First-principles data

Within r2SCAN meta-GGA, triclinic Ti3B20O6N20 (#1) is found to have a net magnetization of 0.0 Bohr magnetons per atom.
Within r2SCAN meta-GGA, orthorhombic Ti3Ir2O10 (#65) (remark: the magnetic order is undecided) is found to have a net magnetization of 0.0 Bohr magnetons per atom.